DFT results

compound	system	method	remark	VRH bulk modulus [GPa]	Hill average of the shear modulus, μ<sub>H</sub> [GPa]
Hf<sub>0.25</sub>Zr<sub>0.75</sub>O<sub>2</sub> in the polar orthorhombic phase (space group Pca2_1, No. 29) with uncompensated V_O on 3.12% of O sites	fully relaxed, single Zr<sub>24</sub>Hf<sub>8</sub>O<sub>62</sub> SQS	LDA	not checked against measurements	215	108
polar orthorhombic (Pca21) HfO2 with Sr on 6.25% of the cation sites and compensating vacancies on 3.12% of the O sites, with the dopants filling adjacent cation planes in turn, normal to the polar phase's c axis	stress-free, Hf30Sr2O62 cell	HSE06	not checked against measurements	204	99
Sn-doped, O-deficient polar orthorhombic Pca2_1 HfO<sub>2</sub> with Sn on 6.25% of cation sites and uncompensated vacancies on 3.12% of O sites	fully relaxed, single Hf<sub>30</sub>Sn<sub>2</sub>O<sub>62</sub> SQS	r²SCAN	not checked against measurements	192	104
Ti-doped monoclinic HfO<sub>2</sub> (P21/c) with 37.5% of cation sites substituted	fully relaxed, single Hf<sub>20</sub>Ti<sub>12</sub>O<sub>64</sub> SQS	r2SCAN+rVV10	not checked against measurements	179	92
polar orthorhombic (Pca21) HfO2 with Ce on 6.25% of the cation sites, with the dopants filling adjacent cation planes in turn, normal to the polar phase's b axis	stress-free, Hf30Ce2O64 cell	HSE06	not checked against measurements	217	114
Hf<sub>0.5</sub>Zr<sub>0.5</sub>O<sub>2</sub> in the polar orthorhombic Pca2_1 structure with Al replacing 3.12% and Y replacing 3.12% of the cations, charge-balanced by vacancies on 1.56% of the O sites	fully relaxed, single Hf<sub>15</sub>Zr<sub>15</sub>AlYO<sub>63</sub> SQS	r2SCAN+rVV10	not checked against measurements	207	103
ZrO<sub>2</sub> in the polar orthorhombic Pca2_1 structure with Y replacing 6.25% and Ti replacing 3.12% of the cations, charge-balanced by vacancies on 1.56% of the O sites	fully relaxed, single Zr<sub>29</sub>Y<sub>2</sub>TiO<sub>63</sub> SQS	r²SCAN	not checked against measurements; uncertain, as one strain is very soft	188	94
polar Pca2₁ Hf<sub>0.5</sub>Zr<sub>0.5</sub>O<sub>2</sub> containing Dy on 12.5% of cation sites together with compensating O-site vacancies on 3.12% of O sites	fully relaxed, single Hf<sub>14</sub>Zr<sub>14</sub>Dy<sub>4</sub>O<sub>62</sub> SQS	HSE06	not checked against measurements	198	89
polar orthorhombic (Pca21) HfO<sub>2</sub> with Ta on 12.5% of the cation sites and N on 6.25% of the anion sites	fully relaxed, single Hf<sub>28</sub>Ta<sub>4</sub>O<sub>60</sub>N<sub>4</sub> SQS	HSE06	not checked against measurements	224	120
monoclinic (P21/c) Hf0.25Zr0.75O2 with Ce on 3.12% of the cation sites	stress-free, one quasi-random Zr24Hf7CeO64 cell	r2SCAN+rVV10	not checked against measurements	168	93
vacancy-compensated monoclinic P21/c ZrO<sub>2</sub> (12.5 cation% Y, 3.12% of O sites vacant) with the dopants in successively filled adjacent cation layers perpendicular to [010] of the polar phase	fully relaxed Zr<sub>28</sub>Y<sub>4</sub>O<sub>62</sub> supercell	r2SCAN+rVV10	not checked against measurements	165	83
P21/c monoclinic ZrO<sub>2</sub> with cation-site La (6.25%) and anion-site F (3.12%)	fully relaxed, single Zr<sub>30</sub>La<sub>2</sub>O<sub>62</sub>F<sub>2</sub> SQS	r2SCAN+rVV10	not checked against measurements	154	84
Hf<sub>0.5</sub>Zr<sub>0.5</sub>O<sub>2</sub>:(La,Ta) in the polar Pca2₁ phase, on 6.25% and 6.25% of cation sites respectively	fully relaxed, single Hf<sub>14</sub>Zr<sub>14</sub>La<sub>2</sub>Ta<sub>2</sub>O<sub>64</sub> SQS	HSE06	not checked against measurements	199	103
tetragonal (P42/nmc) ZrO2 with Al on 12.5% of the cation sites and Mo on 6.25% of the cation sites	stress-free, one quasi-random Zr26Al4Mo2O64 cell	r2SCAN+rVV10	not checked against measurements; the tetragonal cell is distorted, and is tetragonal only on average	184	67
polar orthorhombic (Pca21) Hf<sub>0.5</sub>Zr<sub>0.5</sub>O<sub>2</sub> with Gd on 3.12% of the cation sites and F on 1.56% of the anion sites	fully relaxed, single Zr<sub>16</sub>Hf<sub>15</sub>GdO<sub>63</sub>F SQS	PBEsol	not checked against measurements	211	105
HfO<sub>2</sub>:(Sc,Nb) in the polar Pca2₁ phase, on 6.25% and 6.25% of cation sites respectively	fully relaxed, single Hf<sub>28</sub>Sc<sub>2</sub>Nb<sub>2</sub>O<sub>64</sub> SQS	r²SCAN	not checked against measurements	213	115
polar Pca2₁ ZrO<sub>2</sub> containing Zn on 6.25% of cation sites together with compensating O-site vacancies on 3.12% of O sites	fully relaxed, single Zr<sub>30</sub>Zn<sub>2</sub>O<sub>62</sub> SQS	r²SCAN	not checked against measurements	190	86
polar Pca2₁ ZrO<sub>2</sub> containing Yb on 18.8% of cation sites together with compensating O-site vacancies on 4.69% of O sites	fully relaxed, single Zr<sub>26</sub>Yb<sub>6</sub>O<sub>61</sub> SQS	LDA	not checked against measurements; the polar phase is strongly distorted	210	86
polar orthorhombic (Pca21) ZrO2 with Nb on 6.25% of the cation sites and N on 3.12% of the anion sites	stress-free, one quasi-random Zr30Nb2O62N2 cell	LDA	not checked against measurements	224	110
HfO<sub>2</sub> in the polar orthorhombic Pca2_1 structure with Gd replacing 3.12% and Sc replacing 3.12% of the cations, charge-balanced by vacancies on 1.56% of the O sites	fully relaxed, single Hf<sub>30</sub>GdScO<sub>63</sub> SQS	LDA	not checked against measurements	232	111
Hf<sub>0.5</sub>Zr<sub>0.5</sub>O<sub>2</sub> in the polar orthorhombic Pca2_1 structure with Al replacing 6.25% and Ge replacing 3.12% of the cations, charge-balanced by vacancies on 1.56% of the O sites	fully relaxed, single Zr<sub>15</sub>Hf<sub>14</sub>Al<sub>2</sub>GeO<sub>63</sub> SQS	PBEsol	not checked against measurements; uncertain, as one strain is very soft	191	80
Ce-doped polar orthorhombic (Pca2_1) ZrO<sub>2</sub> with Ce on 6.25% of cation sites, the dopants filling adjacent cation planes normal to the polar phase's c axis in turn	fully relaxed Zr<sub>30</sub>Ce<sub>2</sub>O<sub>64</sub> supercell	PBEsol	not checked against measurements	205	99
Hf<sub>0.5</sub>Zr<sub>0.5</sub>O<sub>2</sub>:(Sc,Nb) in the polar Pca2₁ phase, on 12.5% and 12.5% of cation sites respectively	fully relaxed, single Hf<sub>12</sub>Zr<sub>12</sub>Sc<sub>4</sub>Nb<sub>4</sub>O<sub>64</sub> SQS	r2SCAN+rVV10	not checked against measurements	203	110
polar Pca2₁ Hf<sub>0.5</sub>Zr<sub>0.5</sub>O<sub>2</sub> containing Fe on 12.5% of cation sites together with compensating O-site vacancies on 3.12% of O sites	fully relaxed, single Hf<sub>14</sub>Zr<sub>14</sub>Fe<sub>4</sub>O<sub>62</sub> SQS	PBEsol	not checked against measurements	179	79
Hf<sub>0.5</sub>Zr<sub>0.5</sub>O<sub>2</sub>:(Y,Ta) in the polar Pca2₁ phase, on 3.12% and 3.12% of cation sites respectively	fully relaxed, single Hf<sub>15</sub>Zr<sub>15</sub>YTaO<sub>64</sub> SQS	PBEsol	not checked against measurements	211	107
polar orthorhombic (Pca21) Hf0.25Zr0.75O2 with Ca on 3.12% of the cation sites and compensating vacancies on 1.56% of the O sites	stress-free, one quasi-random Zr24Hf7CaO63 cell	r2SCAN+rVV10	not checked against measurements	211	104
polar orthorhombic (Pca21) ZrO2 with Se on 6.25% of the anion sites	fully relaxed Zr<sub>32</sub>O<sub>60</sub>Se<sub>4</sub> supercell	PBEsol	not checked against measurements	182	79
polar o-ZrO<sub>2</sub> with 12.5% of the cations replaced by Te	fully relaxed, single Zr<sub>28</sub>Te<sub>4</sub>O<sub>64</sub> SQS	LDA	not checked against measurements	210	101
polar Pca2₁ Hf<sub>0.5</sub>Zr<sub>0.5</sub>O<sub>2</sub> containing Al on 18.8% of cation sites together with compensating O-site vacancies on 4.69% of O sites	fully relaxed, single Hf<sub>13</sub>Zr<sub>13</sub>Al<sub>6</sub>O<sub>61</sub> SQS	r²SCAN	not checked against measurements	164	87
tetragonal (P42/nmc) ZrO2 with Al on 6.25% of the cation sites, Gd on 6.25% of the cation sites and compensating vacancies on 3.12% of the O sites	stress-free, one quasi-random Zr28Al2Gd2O62 cell	r2SCAN+rVV10	not checked against measurements	193	65
polar Pca2₁ Hf<sub>0.5</sub>Zr<sub>0.5</sub>O<sub>2</sub> containing Ho on 6.25% of cation sites together with compensating O-site vacancies on 1.56% of O sites	fully relaxed, single Hf<sub>15</sub>Zr<sub>15</sub>Ho<sub>2</sub>O<sub>63</sub> SQS	r2SCAN+rVV10	not checked against measurements	214	105
polar orthorhombic (Pca21) ZrO2 with N on 1.56% of the anion sites and F on 1.56% of the anion sites	fully relaxed Zr<sub>32</sub>O<sub>62</sub>NF supercell	HSE06	not checked against measurements	210	108